{"formula": "TaN (tantalum(III) nitride)", "sg": "P-6m2, hexagonal", "case": "WC structure, uniaxial tensile stress along [2-1-10] superimposed on a constant 4 GPa hydrostatic pressure, stress and strain measured from the pressurized state", "xc": "DFT-r2SCAN", "min. Ta-N distance at max. stress (neighbors defined at zero strain) [angstrom]": 2.15, "longest Ta-N distance at maximum stress among pairs that are neighbours in the undeformed lattice [angstrom]": 2.41}